{"compound": "bridged organosilica glass (SiCOH) with 25% CH2 and 75% O bridges (simulated as Si32C16O48H32)", "system": "reaction Si-O + H2 → Si-H + H-O of one molecule with one Si-O bond, at one 1.63 Å bond picked as typical, with the attacked Si bonded to 4 O, and the leaving O to 2 Si at an angle of 128° to the bond", "method": "PBE0-D3(BJ) on r2SCAN+rVV10 geometries", "remark": "the glass is a bond-switching model", "calculated gap of the cell at Γ (before the molecule comes) [eV]": 7.17, "calculated gap of the cell at Γ (with the molecule beside it, before it reacts) [eV]": 7.21, "calculated gap of the cell at Γ (at the transition state) [eV]": 7.12, "calculated gap of the cell at Γ (in the product) [eV]": 7.13}
{"compound": "Al0.75Sc0.25N (wurtzite), B content 12.5% of cation sites", "system": "stress-free, one quasi-random Al30Sc12B6N48 cell, uniform polarization reversal through the layered hexagonal structure", "method": "HSE06 on r2SCAN+rVV10 geometries", "remark": "not checked against measurements", "switching barrier [meV per formula unit]": 182.8}
{"compound": "wet chemical oxidation of the Si-Si bond of Si(OH)3-SiH3 (Si cluster model) with aqueous H2O2", "system": "no further explicit waters, etchant at 1 mol/L, an alternative to the lowest path found, one-step oxidation", "method": "PBE0-D3(BJ)/SMD//B3LYP-D4", "remark": "this method missed its lab check; a closed shell was kept, though an open one is lower", "Gibbs energy barrier at 25 °C (largest rise from the reactants or any minimum reached first) [kJ/mol]": 132.7}
{"compound": "SiO2/GaN system (polar GaN orientations)", "system": "O atom (bonded to 1 H at 0.97 Å and 2 Si at 1.78 Å; 1.9 Å from the defect's centre; 2.8 Å into the amorphous SiO2 from the interface at the Ga face (0001) of GaN) at a Ga dangling bond (backed by three N) with added H (charge +2; 1.1 Å into the amorphous SiO2 from the interface at the Ga face (0001) of GaN) in a stack", "method": "PBEsol ΔSCF on HSE06 geometries", "remark": "atoms' shifts narrowly missed their lab check; one small model of the interface; the passivant doesn't stay bonded at the defect; a bond of the stack has broken; the defect has rebonded away from its first site", "core-level O 1s binding-energy shift (relative to the mean line inside the amorphous SiO2 without the defect) [eV]": 3.70, "initial-state part of the O 1s shift (relative to the mean line inside the amorphous SiO2 without the defect) [eV]": 3.64, "final-state (screening) part of the O 1s shift (relative to the mean line inside the amorphous SiO2 without the defect) [eV]": 0.06}
{"compound": "the aqueous cleavage of the Si-N bond of Si(NH2)2(OH)-N(SiH3)2 (a cluster model of silicon nitride) by HF2⁻", "system": "3 further explicit waters, etchant at 1 mol/L, associative path", "method": "ωB97M-V/SMD//B3LYP-D4", "remark": "this method missed its lab check; probably overstates the barrier, as another protonated group would leave first; ωB97M-V's Si-N barriers are far below those from measured etch rates", "gas-phase electronic part of the Gibbs energy barrier at 25 °C [kJ/mol]": 41.7, "continuum solvation part of the Gibbs energy barrier at 25 °C [kJ/mol]": 33.2, "zero-point part of the Gibbs energy barrier at 25 °C [kJ/mol]": -14.3, "thermal enthalpy part of the Gibbs energy barrier at 25 °C [kJ/mol]": 0.1, "entropic (-TΔS) part of the Gibbs energy barrier at 25 °C [kJ/mol]": 0.7}
{"compound": "amorphous SiO2 with 4.1 OH/nm²", "system": "reaction O-H* + TaCl5 → O-TaCl4* + HCl at a full inhibitor layer of (dimethylamino)trimethylsilane (bound by SiMe3(NMe2) + H* → SiC3H9* + C2H7N; 2.8 per nm²), less one molecule per cell,, 1.45 nm² cell, gas at 10 Pa", "method": "transition-state theory on r2SCAN+rVV10", "remark": "not checked against measurements; one patch of a glass that a learned potential made; the slab has a lower form; with estimated vibrations", "log10 of the rate constant of desorption of the gaseous product in s⁻¹ (400 °C)": 11.5, "log10 of the reaction probability per collision (400 °C)": -4.4}
{"compound": "Mg-doped rutile TiO2 with 1 Mg replacing Ti and 1 O vacancy per 8 formula units", "system": "lowest arrangement found, (001) film at -2% biaxial strain, space group Cm, the ideal rutile cell's axes a ≤ b", "method": "PBEsol", "remark": "not checked against measurements; the cell is polar, so this may be a frozen ferroelectric's response; undoped rutile TiO2 comes out much too soft; includes local shifts around the defects", "ionic polarization from formal charges [μC/cm²]": 17.1}
{"compound": "lone iron atom on a free-standing one-layer 1H-WSe2 membrane with one missing Se atom in the top face", "system": "where it lands from above, in a periodic sheet of 80 atoms", "method": "HSE06+rVV10 on r2SCAN+rVV10 geometries", "highest filled level relative to the vacuum (on the atom's side) [eV]": -4.74, "lowest empty level relative to the vacuum (on the atom's side) [eV]": -3.85}
{"compound": "AlClF2* on Al-terminated RuAl(100)", "method": "rev-vdW-DF2", "shortest bond from adsorbate Al to surface Ru [Å]": 2.51, "shortest bond from adsorbate Al to surface Al [Å]": 2.66, "shortest bond from adsorbate F to surface Al [Å]": 1.90, "Al-Cl bond length within the adsorbate [Å]": 2.14, "longest Al-F bond length within the adsorbate [Å]": 1.82}
{"compound": "dissociation of adsorbed CHNH2 into adsorbed CHNH and H on Mo/Si-terminated tetragonal MoSi2(110)", "method": "RPBE//rev-vdW-DF2", "remark": "not checked against measurements", "reaction energy (each species adsorbed separately) [eV]": -0.47}
{"compound": "an O vacancy in amorphous In-Ga oxide (In:Ga = 1:5)", "system": "180-atom sample no. 7, Fermi level at the conduction band minimum, against ½O2", "method": "HSE06", "remark": "a learned potential made the glass; not checked against measurements", "formation energy at the most stable site (charge +2) [eV]": 2.90, "formation energy at the most stable site (charge 0) [eV]": 2.88}
{"compound": "Cu", "space_group": "Fm-3m", "system": "free-standing 0.45 nm diameter [100] nanowire, 5 atoms per repeat", "method": "r2SCAN", "remark": "not checked against measurements", "excess energy over the bulk crystal (0 K) [eV/atom]": 1.315, "excess energy per nominal surface area (0 K) [J/m²]": 2.08}